rev-vdW-DF2 run on F adatom on Ru(0001) precovered with 9.8 NH per nm², 1.02 nm² cell (remark: the layer rearranges into a higher form than its reference, and a lower one may exist) finished: d_min(F–Ru), adsorbate F to surface Ru = 2.02 Å